Relaxed structures from a DFT study of dicobalt hexacarbonyl tert-butylacetylene adsorbed on bare AlN(10-10)

They can include metastable forms and reference structures, such as a clean host or a free molecule. Learned potentials proposed many of the starting structures, and made any amorphous part.

A slab (Al88C12Co2H10N88O6), relaxed in r2SCAN+rVV10 with the first 88 atoms held:
206
Lattice="13.624 0 0 -4.8548 12.4616 0 0 0 33" pbc="T T F"
N 3.315 0.979 5
N 9.066 2.111 5
N 1.194 3.244 5
N 6.945 4.377 5
N -0.928 5.51 5
N 4.824 6.643 5
N 10.575 7.776 5
N 2.703 8.909 5
N 8.454 10.042 5
N 0.581 11.175 5
N 6.333 12.307 5
Al 12.464 1.041 5.201
Al 4.592 2.174 5.201
Al 10.343 3.307 5.201
Al 2.47 4.44 5.201
Al 8.222 5.573 5.201
Al 0.349 6.705 5.201
Al 6.101 7.838 5.201
Al -1.772 8.971 5.201
Al 3.979 10.104 5.201
Al -3.893 11.237 5.201
Al 1.858 12.37 5.201
N 0.442 0.414 5.84
Al 9.7 0.579 5.763
N 6.193 1.547 5.84
Al 1.828 1.712 5.763
N 11.944 2.68 5.84
Al 7.579 2.845 5.763
N 4.072 3.813 5.84
Al -0.294 3.978 5.763
N 9.823 4.946 5.84
Al 5.458 5.111 5.763
N 1.95 6.079 5.84
Al -2.415 6.244 5.763
N 7.702 7.212 5.84
Al 3.337 7.377 5.763
N -0.171 8.345 5.84
Al 9.088 8.509 5.763
N 5.581 9.477 5.84
Al 1.215 9.642 5.763
N -2.292 10.61 5.84
Al 6.967 10.775 5.763
N 3.459 11.743 5.84
Al -0.906 11.908 5.763
N 10.11 0.962 7.64
N 2.237 2.095 7.64
N 7.988 3.228 7.64
N 0.116 4.361 7.64
N 5.867 5.494 7.64
N -2.006 6.627 7.64
N 3.746 7.759 7.64
N 9.497 8.892 7.64
N 1.625 10.025 7.64
N 7.376 11.158 7.64
N -0.497 12.291 7.64
Al 5.735 1.119 7.68
Al 11.487 2.252 7.68
Al 3.614 3.384 7.68
Al 9.365 4.517 7.68
Al 1.493 5.65 7.68
Al 7.244 6.783 7.68
Al -0.628 7.916 7.68
Al 5.123 9.049 7.68
Al -2.75 10.182 7.68
Al 3.002 11.315 7.68
Al 8.753 12.447 7.68
N 7.236 0.398 8.535
Al 2.873 0.565 8.512
N 12.988 1.531 8.535
Al 8.625 1.698 8.512
N 5.115 2.664 8.535
Al 0.752 2.831 8.512
N 10.866 3.797 8.535
Al 6.503 3.964 8.512
N 2.994 4.929 8.535
Al -1.369 5.096 8.512
N 8.745 6.062 8.535
Al 4.382 6.229 8.512
N 0.872 7.195 8.535
Al 10.133 7.362 8.512
N 6.624 8.328 8.535
Al 2.261 8.495 8.512
N -1.249 9.461 8.535
Al 8.012 9.628 8.512
N 4.503 10.594 8.535
Al 0.14 10.761 8.512
N -3.37 11.727 8.535
Al 5.891 11.894 8.512
N 3.289 0.967 10.334
Al 12.553 1.108 10.302
N 9.053 2.085 10.32
N 1.184 3.234 10.316
Al 10.417 3.389 10.302
N 6.934 4.353 10.326
Al 2.573 4.529 10.339
N -0.937 5.505 10.316
Al 8.31 5.666 10.333
N 4.809 6.626 10.325
Al 0.446 6.808 10.341
N 10.569 7.758 10.332
N 2.678 8.894 10.326
N 8.438 10.02 10.336
N 0.546 11.162 10.338
Al -3.792 11.315 10.336
N 6.309 12.291 10.321
Al 4.686 2.256 10.352
Al 6.199 7.93 10.353
Al -1.672 9.068 10.354
Al 4.068 10.192 10.353
Al 1.944 12.451 10.355
N 11.945 2.68 11.148
N 0.418 0.415 11.19
Al 9.638 0.518 11.203
N 6.161 1.514 11.228
Al 1.806 1.708 11.208
Al 7.543 2.785 11.19
N 4.047 3.791 11.223
Al -0.296 3.977 11.169
N 9.825 4.922 11.188
Al 5.431 5.08 11.18
N 1.936 6.065 11.207
Al -2.419 6.225 11.207
N 7.686 7.188 11.22
Al 3.318 7.364 11.184
N -0.188 8.328 11.233
Al 9.076 8.472 11.212
N 5.547 9.449 11.224
Al 1.193 9.633 11.202
N -2.317 10.594 11.232
Al 6.914 10.74 11.193
N 3.418 11.706 11.226
Al -0.944 11.9 11.225
Al 11.441 2.207 12.829
N 10.121 0.97 12.979
N 2.208 2.114 13.043
N 7.997 3.25 12.989
N 0.109 4.356 12.985
Al 9.284 4.59 12.953
N 5.871 5.518 13.021
Al 1.513 5.676 13.042
N -1.99 6.595 13.046
N 3.76 7.79 13.037
N 7.41 11.164 12.994
Al -4.794 12.362 12.957
Al 5.802 1.146 13.136
Al 3.631 3.397 13.094
Al 7.271 6.812 13.098
Al -0.617 7.934 13.099
N 9.54 8.876 13.07
Al 5.156 9.12 13.128
N 1.666 10.064 13.052
Al -2.717 10.205 13.114
N -0.487 12.332 13.082
Al 3.086 11.391 13.151
Al 6.404 3.875 13.65
Al 4.267 6.137 13.656
Al 2.15 8.406 13.668
Al 7.929 9.535 13.662
Al 0.054 10.683 13.682
Al 2.783 0.52 13.818
N 12.953 1.535 13.763
N 10.867 3.757 13.764
N 8.759 6.052 13.843
Al 10.073 7.256 13.815
N -3.364 11.751 13.848
N 7.316 0.477 13.894
Al 8.627 1.705 13.873
N 5.123 2.687 13.862
Al 0.725 2.858 13.852
N 2.976 4.936 13.86
Al -1.347 5.064 13.853
N 0.875 7.185 13.864
N 6.646 8.344 13.862
N -1.22 9.476 13.867
N 4.591 10.67 13.893
Al 5.906 11.894 13.873
C 12.602 1.261 15.072
C 10.568 3.426 15.073
O 11.742 0.36 15.308
O 9.613 2.625 15.309
H 0.821 5.04 15.466
O 2.536 1.238 15.834
O 10.768 6.977 15.83
C 1.503 1.77 16.039
C 0.112 4.371 15.958
C 11.232 5.912 16.038
Co -0.058 2.42 16.313
Co 11.783 4.315 16.315
C -0.08 4.178 17.274
H 2.442 5.06 17.482
H 0.521 6.751 17.615
C 12.957 1.55 17.729
C 10.886 3.779 17.743
H 2.326 3.525 18.353
C 2.061 4.583 18.388
C 0.539 4.762 18.511
C 0.197 6.26 18.535
O 12.566 0.938 18.606
O 10.255 3.449 18.633
H -0.878 6.41 18.645
H 2.555 5.031 19.252
H 0.699 6.737 19.38
H 0.318 3.04 19.817
C 0.047 4.096 19.792
H -1.036 4.177 19.894
H 0.502 4.58 20.658

A slab (Al88C12Co2H10N88O6), relaxed in r2SCAN+rVV10 with the first 88 atoms held:
206
Lattice="13.624 0 0 -4.8548 12.4616 0 0 0 33" pbc="T T F"
N 3.315 0.979 5
N 9.066 2.111 5
N 1.194 3.244 5
N 6.945 4.377 5
N -0.928 5.51 5
N 4.824 6.643 5
N 10.575 7.776 5
N 2.703 8.909 5
N 8.454 10.042 5
N 0.581 11.175 5
N 6.333 12.307 5
Al 12.464 1.041 5.201
Al 4.592 2.174 5.201
Al 10.343 3.307 5.201
Al 2.47 4.44 5.201
Al 8.222 5.573 5.201
Al 0.349 6.705 5.201
Al 6.101 7.838 5.201
Al -1.772 8.971 5.201
Al 3.979 10.104 5.201
Al -3.893 11.237 5.201
Al 1.858 12.37 5.201
N 0.442 0.414 5.84
Al 9.7 0.579 5.763
N 6.193 1.547 5.84
Al 1.828 1.712 5.763
N 11.944 2.68 5.84
Al 7.579 2.845 5.763
N 4.072 3.813 5.84
Al -0.294 3.978 5.763
N 9.823 4.946 5.84
Al 5.458 5.111 5.763
N 1.95 6.079 5.84
Al -2.415 6.244 5.763
N 7.702 7.212 5.84
Al 3.337 7.377 5.763
N -0.171 8.345 5.84
Al 9.088 8.509 5.763
N 5.581 9.477 5.84
Al 1.215 9.642 5.763
N -2.292 10.61 5.84
Al 6.967 10.775 5.763
N 3.459 11.743 5.84
Al -0.906 11.908 5.763
N 10.11 0.962 7.64
N 2.237 2.095 7.64
N 7.988 3.228 7.64
N 0.116 4.361 7.64
N 5.867 5.494 7.64
N -2.006 6.627 7.64
N 3.746 7.759 7.64
N 9.497 8.892 7.64
N 1.625 10.025 7.64
N 7.376 11.158 7.64
N -0.497 12.291 7.64
Al 5.735 1.119 7.68
Al 11.487 2.252 7.68
Al 3.614 3.384 7.68
Al 9.365 4.517 7.68
Al 1.493 5.65 7.68
Al 7.244 6.783 7.68
Al -0.628 7.916 7.68
Al 5.123 9.049 7.68
Al -2.75 10.182 7.68
Al 3.002 11.315 7.68
Al 8.753 12.447 7.68
N 7.236 0.398 8.535
Al 2.873 0.565 8.512
N 12.988 1.531 8.535
Al 8.625 1.698 8.512
N 5.115 2.664 8.535
Al 0.752 2.831 8.512
N 10.866 3.797 8.535
Al 6.503 3.964 8.512
N 2.994 4.929 8.535
Al -1.369 5.096 8.512
N 8.745 6.062 8.535
Al 4.382 6.229 8.512
N 0.872 7.195 8.535
Al 10.133 7.362 8.512
N 6.624 8.328 8.535
Al 2.261 8.495 8.512
N -1.249 9.461 8.535
Al 8.012 9.628 8.512
N 4.503 10.594 8.535
Al 0.14 10.761 8.512
N -3.37 11.727 8.535
Al 5.891 11.894 8.512
N 3.301 0.972 10.318
Al 12.54 1.125 10.309
N 9.056 2.087 10.326
Al 4.693 2.266 10.338
N 1.179 3.244 10.304
Al 10.44 3.394 10.345
N 6.932 4.355 10.325
Al 2.565 4.542 10.337
N -0.939 5.489 10.329
N 4.803 6.628 10.322
Al 0.44 6.799 10.349
N 10.564 7.753 10.335
Al 6.193 7.926 10.349
N 2.675 8.899 10.326
Al -1.678 9.055 10.346
N 8.438 10.024 10.319
N 0.545 11.169 10.344
Al -3.802 11.304 10.312
N 6.323 12.282 10.316
Al 8.324 5.658 10.352
Al 4.072 10.191 10.35
Al 1.953 12.456 10.354
N 0.449 0.418 11.163
Al 9.675 0.527 11.193
N 6.161 1.522 11.232
Al 1.822 1.73 11.166
N 11.946 2.641 11.22
Al 7.553 2.811 11.183
N 4.056 3.798 11.201
Al -0.304 3.952 11.207
N 9.81 4.918 11.224
Al 5.438 5.094 11.178
N 1.931 6.07 11.213
Al 11.199 6.203 11.219
N 7.673 7.181 11.215
Al 3.315 7.364 11.188
N -0.201 8.331 11.236
Al 9.042 8.47 11.189
N 5.547 9.446 11.215
Al 1.183 9.623 11.195
N -2.322 10.615 11.232
Al 6.916 10.721 11.198
N 3.433 11.718 11.22
Al -0.944 11.917 11.214
Al 8.736 12.432 12.854
N 10.126 0.978 12.996
N 2.22 2.112 12.961
Al 11.435 2.31 13.021
N 7.997 3.242 13.023
Al 3.635 3.417 13.043
N 0.13 4.333 13.009
N 5.88 5.521 13.024
N 3.785 7.799 13.03
N 9.531 8.882 12.992
Al -2.692 10.1 13.02
N 1.649 10.061 13.037
N 7.411 11.177 12.966
Al 5.748 1.144 13.108
Al 9.401 4.535 13.103
Al 1.503 5.673 13.069
N -1.964 6.609 13.08
Al 7.273 6.84 13.109
Al -0.597 7.928 13.124
Al 5.196 9.117 13.127
Al 3.075 11.345 13.116
N -0.558 12.333 13.093
Al 8.531 1.601 13.654
Al 6.4 3.881 13.658
Al 4.275 6.146 13.654
Al 10.039 7.25 13.662
Al 2.18 8.415 13.665
Al 0.052 10.695 13.679
N 2.996 4.936 13.829
Al -1.41 4.987 13.842
Al 8.001 9.595 13.846
N 7.24 0.413 13.863
Al 2.783 0.63 13.883
N 13.023 1.511 13.9
N 5.106 2.687 13.87
Al 0.816 2.858 13.901
N 10.885 3.792 13.861
N 8.754 6.064 13.857
N 0.908 7.212 13.857
N 6.688 8.383 13.864
N -1.225 9.49 13.881
N 4.576 10.659 13.876
N -3.411 11.7 13.895
Al 5.889 11.883 13.868
C 12.843 0.815 15.092
C -4.066 11.489 15.111
O 11.729 0.221 15.291
O 8.881 10.433 15.299
H 3.59 1.93 15.474
O -0.602 4.814 15.695
C 2.611 1.478 15.769
C 0.199 3.94 15.857
Co 0.793 0.51 16.213
Co 1.369 2.936 16.593
H 0.036 12.383 16.657
C 2.648 4.142 16.883
C 2.426 0.937 17.009
O 3.403 4.96 17.13
H -1.153 11.125 17.09
C -0.56 11.961 17.471
C 8.742 12.194 17.515
H 4.733 2.233 17.612
C 3.389 0.585 18.1
C 0.613 2.676 18.146
H 0.125 11.578 18.23
O 8.173 11.672 18.355
C 4.255 1.79 18.488
H 3.66 2.555 18.988
H -2.707 11.563 19.084
H 5.039 1.467 19.175
O 0.107 2.583 19.169
C 2.692 0.013 19.332
H 1.989 0.729 19.759
H -1.423 12.23 20.097
